intermetallic SrMgPdZn (R3m)
functional: MS0
electronic DOS in a window of about ±0.4 eV centered on the Fermi energy: 0.477 states/eV per atom

(010)-oriented InGa3N2Sb2 surface (Cm), 7.6 Å thick
functional: r²SCAN
conduction band minimum below the vacuum level: 4.00 eV

Ag3VS3Se (R3m)
functional: RS-DDH
theoretical largest spacing between adjacent energy levels near the Fermi level: 2.030 eV
theoretical electronic gap between occupied and empty levels: 2.030 eV

molybdenum tungsten sulfide (Mo3WS6) (Pm)
functional: GGA-PBEsol
atomic volume: 15.9 A^3/atom

MgInAlSe4 (I-4), Ge substituting for Al, 1 in 8
functional: r²SCAN
energy of substitution: 2.86 eV

titanium tantalum aluminum carbide (TiTa5Al2C4) (P-3m1), Si atom occupying a C lattice site (next to 3 Ta and 3 Ti), doped with 6.25% silicon
functional: N12
electronic DOS in a window of about ±0.4 eV centered on the Fermi energy: 0.270 states/eV per atom

actinium platinum iodide (AcPtI), neutral I antisite on the Pt site in a sheet, supercell of 24 atoms
functional: GGA-PBEsol
remark: doubtful
work function: 4.29 eV

Zr3NbN3 (Cmcm), (110) surface, 12.6 Å film
functional: WC
electronic DOS in a window of about ±0.2 eV centered on the Fermi energy: 0.706 states/eV per atom

vanadium molybdenum chromium nitride (VMo2CrN4) (P3m1), (11-20) slab, 4.2 Å thick
functional: GGA-PBEsol
work function: 4.11 eV

intermetallic AuCu5Ga2 (I4/mmm), neutral Au antisite on the Ga site, supercell of 32 atoms
functional: HSE
electronic DOS in a window of about ±0.4 eV centered on the Fermi energy: 0.236 states/eV per atom

(110)-oriented intermetallic MgScRhPd surface (F-43m), 8.9 Å thick
functional: r²SCAN+SOC
work function: 4.05 eV

lead manganese oxide (PbMn2O6) (P-31m), (11-20) slab, 7.4 Å thick
functional: HSE
remark: not the ground state
max. atomic spin moment ms: 2.699 μ_B

platinum nickel germanide (PtNiGe) (P4/nmm), neutral Ni vacancy defect, supercell of 24 atoms
functional: AM05
electronic DOS in a window of about ±0.4 eV centered on the Fermi energy: 0.239 states/eV per atom

titanium platinum silicide (TiPt3Si6) (P3m1), (11-20) slab, 7.6 Å thick
functional: r²SCAN
theoretical Eg: 0.00 eV

magnesium indium selenide (MgIn2Se4) (Fd-3m), neutral Se self-interstitial, supercell of 28 atoms
functional: r²SCAN
largest displacement magnitude among host-lattice atoms: 0.773 Å

HfV8Mo3 (P3m1), neutral Mo vacancy (next to 4 Mo and 12 V), 36-atom cell
functional: r²SCAN
mean outward NN displacement Δr around the defect: 0.008 Å
largest displacement magnitude among host-lattice atoms: 0.081 Å